First-principles data

- WMo [Cmmm], -4.5% biaxial strain in the (001) plane, other dimensions held: EAM (force field) (remark: without LO-TO splitting) highest zone-center phonon frequency 293 cm-1
- cubic SiTi [Fm-3m], -1% biaxial strain in the (001) plane: DFT (r2SCAN) (remark: without LO-TO splitting) highest zone-center phonon frequency 417 cm-1
- tetragonal InAl [P4/mmm], +1.5% uniaxial strain along [001]: PET-OMat-S (machine-learned potential) (remark: doubtful: it relaxed to a cell whose proportions differ from the given one's by over 8%; without LO-TO splitting) highest zone-center phonon frequency 168 cm-1
- monoclinic ZnHg2Te3 [C2], +2% biaxial strain in the (100) plane, other dimensions held: DFT (PBEsol) (remark: without LO-TO splitting) highest zone-center phonon frequency 190 cm-1